r2SCAN with HSE06 band edges gives vanadium at the germanium position in Ag2GeS3 (Cmc21, #36) a zero phonon line (electron capture at charge +1) of 1.14 eV, a relaxation energy (electron capture at charge +1) of 0.22 eV, a mean phonon energy (electron capture at charge +1) of 29 meV, a lower bound on the Huang Rhys factor (electron capture at charge +1) of 7.5, a classical barrier to nonradiative capture (electron capture at charge +1) of 0.97 eV and an emission peak if radiative (electron capture at charge +1) of 0.92 eV.
DFT-r2SCAN gives the (2 0 1) surface plane of V2Se (vanadium selenide) (C2/m, #12) (outermost layer Se, subsurface V and V) an outer atoms move out from slab middle (Se) of 0.09 Å.
r2SCAN+rVV10 with HSE06 band edges gives silicon at the gallium position (Si_Ga) in InGaS3 (indium gallium sulfide) (Cmc21, #36) (optimal growth conditions for forming the defect) (remark: further charges may be stable) a formation energy with Fermi level in mid gap of -0.16 eV.
DFT-r2SCAN gives a pair made of aluminum at the germanium position and aluminum at the germanium position (Al_Ge–Al_Ge) in tetragonal GeO2 a transition level above valence band (0/-1) of -0.03 eV and a transition level above valence band (-1/-2) of 0.31 eV.
r2SCAN+rVV10 with HSE06 band edges predicts that an indium interstitial (In_i) in SrIn2Se4 (strontium indium selenide) (Fddd, #70) (remark: further charges may be stable) has an emission width at 300 K (electron capture at charge +3) of 0.55 eV.
DFT-r2SCAN predicts that a dilute Si dopant in Mn-Ga compound MnGa4 (Im-3m, #229) (remark: it replaces Ga) has a heat of solution at saturation of 0.47 eV and a change of volume of -2.8 Å³ per solute atom.
DFT-HSE06 predicts that P_i diffusion in polar orthorhombic HfO2 (Pca21, #29) (1- charge state) has a migration barrier (along [1 0 0]) of 0.67 eV.
r2SCAN with HSE06 band edges predicts that a tantalum vacancy defect (Vac_Ta) in NaTa3O8 (sodium tantalum oxide) (Ibam, #72) (Wyckoff position 8j (0.24, 0.26, 0), chemical potential limit giving the lowest defect formation energy) (remark: further charges may be stable) has a formation energy with Fermi level at valence band top (charge +3) of 2.37 eV, a formation energy with Fermi level at valence band top (charge +2) of 3.36 eV, a formation energy with Fermi level at valence band top (charge +1) of 4.95 eV, a formation energy with Fermi level at valence band top (charge 0) of 6.42 eV, a formation energy with Fermi level at valence band top (charge -1) of 8.33 eV and a formation energy with Fermi level at valence band top (charge -2) of 10.99 eV.
r2SCAN with HSE06 band edges predicts that hydrogen in an interstitial position (H_i) in scheelite-type VLuO4 (optimal growth conditions for forming the defect) has a formation energy with Fermi level in mid gap of 0.42 eV.
r2SCAN+rVV10 with HSE06 band edges gives iron at the magnesium position (Fe_Mg) in Y2MgSe4 (yttrium magnesium selenide) (Fd-3m, #227) an emission width at 300 K (electron capture at charge +1) of 0.35 eV.
DFT-HSE06 predicts that oxygen vacancy hopping in rutile TiO2 (2+ charge state) (remark: not checked against measurements) has a migration barrier (one hop, over the second shortest distance, 2.78 Å) of 1.27 eV.
r2SCAN with HSE06 band edges predicts that fluorine at the oxygen position (F_O) in Ca2BiVO6 (calcium bismuth vanadium oxide) (Cmc21, #36) (8b (0.15, 0.5, 0.75)) (remark: further charges may be stable) has a unpaired electrons (charge +1) of 0.00 and a unpaired electrons (charge 0) of 1.
r2SCAN with HSE06 band edges predicts that Pb on Tl's site in TlTaS3 (Pnma) (in the growth that favours it most) has a formation energy with Fermi level in mid gap of -0.20 eV.
DFT-HSE06 predicts that an indium-on-silver antisite (In_Ag) in InAgGeTe4 (I-4, #82) (remark: further charges may be stable) has a transition level above valence band (+2/0) of 0.97 eV and a transition level below conduction band (+2/0) of 0.37 eV.
DFT-r2SCAN gives the (1 1 0) surface plane of Rh-Sn compound RhSn2 (I4/mcm, #140) (outermost layer half a plane of Sn, subsurface Sn) an outer atoms move out from slab middle (Sn) of -0.09 Å.
DFT-r2SCAN predicts that Sr2Cu2HfS5 (C2/m) has a formation energy of -1.63 eV per atom.
DFT-HSE06 gives a pair made of zirconium at the lanthanum position and yttrium at the lanthanum position (Zr_La–Y_La) in A-La2O3 (remark: a level of Zr_La(0) may be missing) a binding energy (positive if they attract) (between neutral defects) of 0.15 eV.
RPA+ on HSE06's orbitals predicts that vacancy-mediated sulfur diffusion on the arsenic sublattice in zinc-blende GaAs (2- charge state) (remark: The program warned of gap_may_close; this method missed its lab check) has a migration barrier (in all three dimensions) of 3.08 eV.
r2SCAN+rVV10 gives the (1 0 0) surface plane of Ge2SbTe4 (C2/m, #12) (outermost layer half a plane of Sb, subsurface 2 Te) an outer atoms move out from slab middle (Sb) of -0.35 Å.
r2SCAN with HSE06 band edges gives Co on Cu's site in CaCu2S2 (P-3m1) (remark: further charges may be stable) a unpaired electrons (charge +1) of 3 and a unpaired electrons (charge 0) of 2.
r2SCAN+rVV10 predicts that a random solid solution of Mg0.622Pb0.378Se (Fm-3m, #225) has a formation energy of -1.10 eV per atom.
DFT-HSE06 predicts that the (001) surface of TiSn3O8 (Immm) (ending in 2 O over TiSn3O4, from the bulk band edges) has an electron affinity of 4.82 eV.
r2SCAN+rVV10 with HSE06 band edges gives F on Se's site in Nb2Se9 (P-1) (site 2i at 0.23 0.43 0.09) (remark: further charges may be stable) a transition level above valence band (0/-1) of 0.60 eV and a transition level below conduction band (0/-1) of 0.88 eV.
r2SCAN+rVV10 with HSE06 band edges gives an indium vacancy defect (Vac_In) in In2Se2S (I41md, #109) (remark: further charges may be stable) a transition level above valence band (+1/-1) of 1.14 eV, a transition level below conduction band (+1/-1) of 1.22 eV, a transition level above valence band (-1/-2) of 1.76 eV, a transition level below conduction band (-1/-2) of 0.59 eV, a transition level above valence band (-2/-3) of 1.81 eV and a transition level below conduction band (-2/-3) of 0.54 eV.